r2SCAN+rVV10 gives CsRbLi6S4 (Cm, monoclinic) a net magnetic moment of 0.00 μB/atom.
r2SCAN+rVV10 gives NaOH (P21/c, monoclinic) a net magnetic moment of 0.00 μB/atom.
optB88-vdW predicts that rock-salt PbSe (Fm-3m, cubic) has a net magnetic moment of 0.00 μB/atom.
r²SCAN predicts that LiSiAsSe (P3m1) has a net magnetic moment of 0.00 μB/atom.
r²SCAN gives Li2MgGeS4 (P-42m) a net magnetic moment of 0.00 μB/atom.
r²SCAN predicts that NaLi3Pb2 (Pnma, orthorhombic) has a net magnetic moment of 0.00 μB/atom.
r2SCAN+rVV10 gives Ba3Cd2As4 (C2/m) a net magnetic moment of 0.00 μB/atom.
HSE06 predicts that CsSb(OH)4 (C2, monoclinic) has a net magnetic moment of 0.00 μB/atom.